We ran LDA on α-oxygen (O) (at 1.5 GPa) and found that its volume per atom is 13 Å³ per atom.
When ordered Mg₀.₇₅Zn₀.₂₅O (space group Pmmm) (-2.4% biaxial strain in the (001) plane) is calculated with PBEsol, the volume per atom is 9 Å³ per atom.
We ran r2SCAN on PdNiPt₈ (space group P4/m) (-1.6% biaxial strain in the (001) plane) (remark: doubtful: the cells may be in different spin or electronic states, so their differences needn't come from the stated change) and found that its cell parameter along the c axis is 3.994 Å, its minimum first-shell coordination distance d_min of Pt is 2.625 Å, its maximum distance from Pt to its first-shell neighbors is 2.837 Å and its strain perpendicular to the (001) plane is 2.336 %.
When ordered Mg₀.₂₅Zn₀.₇₅S₀.₅Te₀.₅ (space group R3m) is calculated with r2SCAN, the effective mass of electrons is 0.18 m_e.
We ran HISS on CdPb₄S₃Se₂ (space group I4mm) and found that its volume per atom is 26 Å³ per atom.
We ran r2SCAN on LaKSi₂O₆ (space group Fm-3m) and found that its formation enthalpy is -2.8 eV per atom.
When MAX-phase niobium gallium carbide (+1.5% biaxial strain in the (0001) plane) is calculated with r2SCAN, the lattice parameter a is 3.185 Å, the cell parameter along the c axis is 13.36 Å, the volumetric mass density is 7.574 g/cm3, the mean distance to the closest neighbouring atom is 2.352 Å, the minimum first-shell coordination distance d_min of C is 2.196 Å and the maximum distance from C to its first-shell neighbors is 2.196 Å. As measured, unstrained Nb2GaC (Cr2AlC type, P63/mmc) has a = 3.131 Å. As measured, unstrained Nb2GaC (P63/mmc) has a density of 7.73 g/cm³.
When BeMnGeSiAs₄ (space group I-4) is calculated with BLYP, the DOS within ~0.4 eV of E_F is 0.193 states/eV per atom, the spin polarisation in the vicinity of the Fermi level is -12.59 % and the maximum local spin moment is 3.966 μ_B.
We ran r2SCAN on Mg2LaAs2 (space group P-3m1) and found that its formation enthalpy is -1.1 eV per atom.
When delafossite ScCuO2 (space group R-3m) is calculated with MACE-MPA-0 (machine-learned potential) (remark: without LO-TO splitting), the ω_max(Γ) is 649 1/cm.
When HfTa2Mo (space group P4/mmm) is calculated with PET-MAD-S 1.6 (machine-learned potential) (remark: without LO-TO splitting), the ω_max(Γ) is 189 1/cm.
We ran PET-OMat-S (machine-learned potential) on ZnPt₂Rh (space group Cmmm) (-3% biaxial strain in the (001) plane) and found that its minimum optical phonon frequency ω_min at the Γ point (imaginary modes negative) is 67.62 1/cm.